First-principles data

orthorhombic magnesium silicon nitride [Pna21], +0.8% biaxial strain in the (001) plane by PBEsol -> lowest zone-centre optic mode frequency (negative when imaginary) 215.8 cm-1, average high-frequency dielectric constant 4.435, direction-averaged n(0) 2.106